DFT results

With HSE03, we obtain for Mn2FeSi in F-43m, no. 216 (lattice fixed to that of Mn2FeGe) a calculated E_gap of 0.00 eV. With r²SCAN+D3(BJ), we obtain for LuTiNO2 in I2_12_12_1, no. 24 (lattice fixed to that of LaTiNO2) a calculated E_gap of 1.70 eV. Calculations on HfZrTi2Ta4Ge4 in Amm2 with DFT (r2SCAN) yield an average bond length from Zr to its 5 closest atoms of 2.753 Å. Calculations on BaLa2O2 in I4/mmm (on the lattice of BaY2O2) with DFT (r2SCAN) (remark: without LO-TO splitting) yield a highest phonon wavenumber at q = 0 (without LO–TO splitting) of 445 1/cm.